DFT results

| Formula | Space group | System | Functional | Remark | Substitution energy [eV] |
|---|---|---|---|---|---|
| tantalum niobium molybdenum sulfide (Ta₂NbMoS₈) | Pmm2 | point defect Br_S (next to 2 Mo and 1 Ta), substitution level 1/16 | r2SCAN | doubtful: it includes the strain energy of another functional's geometry | -0.1 |
| MoIr3 | P63/mmc | Rh substituting for Mo, 1 in 6 | PET-OMAD-S (machine-learned potential) | - | 1.6 |
| In₃Ga₃P₂As₄ | P3m1 | point defect Cd_In (next to 4 P), substitution level 1/9 | r2SCAN | - | 1.0 |
| KNbO₃ (potassium niobium oxide) | Pm | point defect As_Nb, substitution level 1/8 | r2SCAN | doubtful: it includes the strain energy of another functional's geometry | 7.0 |
| InGa₅P₃As₃ | Pmm2 | point defect Si_As (site 1 of 2), substitution level 1/6 | PBEsol | - | 1.3 |
| rubidium magnesium cadmium fluoride (Rb₂MgCdF₆) | P4/mmm | point defect Al_Cd, substitution level 1/4 | MACE-MPA-0 (machine-learned potential) | - | -4.2 |
| Hf₂Si (dihafnium silicide) | I4/mcm | point defect Ag_Hf, substitution level 1/16 | rev-vdW-DF2 | doubtful: it includes the strain energy of another functional's geometry | 2.3 |
| LaSc3Zn4 | P4/mmm | Ta substituting for Sc (site 2 of 3), 1 in 12 | PBEsol | - | 1.8 |
| 1T-niobium disulphide | - | vanadium at the niobium position, substitution level 1/9 | r2SCAN | doubtful: it includes the strain energy of another functional's geometry | 0.1 |
| 4H-ZnS | P63mc | Sc substituting for Zn (site 2 of 2), 1 in 16 | PBEsol | - | -0.5 |
| titanium tin sulfide (TiSnS₄) | Pnc2 | point defect Al_Sn, substitution level 1/4 | PBEsol | - | -1.2 |
| titanium aluminum carbide (Ti₅Al₂C₃) | R3̄m | point defect Ge_Al, substitution level 1/8 | PET-MAD-S 1.6 (machine-learned potential) | - | -0.4 |
| Ni | Fm-3m | Sb substituting for Ni, 1 in 27 | r2SCAN | doubtful | 0.3 |
| ordered ZrI₀.₅Br₂.₅ | Amm2 | point defect S_I, substitution level 1/4 | PET-OMAD-S+D3(BJ) (machine-learned potential) | - | -0.2 |
| Ti4N2PSb | P-6m2 | O substituting for P, 1 in 4 | PBEsol | - | -1.6 |
| TaSn₂S₃Se₃ | P3m1 | point defect As_Se (site 1 of 3), substitution level 1/12 | rVV10 | - | 1.3 |
| ordered Hg₀.₇₅Zn₀.₂₅S | P4̄3m | point defect Sb_Zn, substitution level 1/4 | PET-OMat-S+D3(BJ) (machine-learned potential) | - | 2.0 |
| intermetallic AuAg₂ | Fddd | point defect Zn_Ag (next to 8 Ag and 4 Au), substitution level 1/16 | r²SCAN+SOC | doubtful: it includes the strain energy of another functional's geometry | -0.2 |
| hafnium tungsten ruthenium carbide (HfWRuC) | P6̄m2 | point defect Mo_W, substitution level 1/8 | SevenNet-l3i5 (machine-learned potential) | - | -0.3 |
| wurtzite-stannite MgCu₂SiSe₄ | - | point defect Be_Cu, substitution level 1/8 | r2SCAN | - | 0.8 |
| intermetallic ScTaAl₄ | F4̄3m | point defect La_Sc, substitution level 1/4 | PBEsol | - | 1.2 |
| SiS₂ (silicon disulfide) | P2₁/c | point defect Sb_Si, substitution level 1/12 | rVV10 | - | 2.4 |
| stannite Cu₂HgSnTe₄ | - | point defect Ru_Cu, substitution level 1/8 | PET-OMat-S (machine-learned potential) | - | 1.6 |
| intermetallic CrNi₇ | P4/mmm | vanadium at the chromium position, substitution level 1/4 | r2SCAN | doubtful: it includes the strain energy of another functional's geometry | -1.2 |
| L12 titanium trialuminide | - | point defect Mg_Al, substitution level 1/24 | PBEsol | - | 0.5 |
| orthorhombic platinum silicide | - | point defect Re_Pt, substitution level 1/16 | BEEF-vdW | - | 0.5 |
| γ-CuMoO4 | P-1 | Cr substituting for Cu (site 2 of 3), 1 in 6 | r²SCAN+rVV10 | doubtful: it includes the strain energy of another functional's geometry | -3.9 |
| intermetallic SrAu₂Ag₂ | I4/mmm | point defect Li_Ag, substitution level 1/10 | r2SCAN | - | -0.6 |
| ilmenite cadmium metastannate | R3̄ | point defect Si_Sn, substitution level 1/8 | r2SCAN | - | -2.4 |
| In₂Ga₂S₃Te₃ | - | point defect P_S (site 1 of 3) in a sheet, substitution level 1/6 | r²SCAN+SOC | doubtful: it includes the strain energy of another functional's geometry | 1.6 |
| Ti2AlC MAX phase | P63/mmc | F substituting for C, 1 in 8 | HSE06 | - | -0.6 |
| δ-chromium metal | - | point defect Pb_Cr (14-fold site), substitution level 1/32 | PBEsol | - | 3.4 |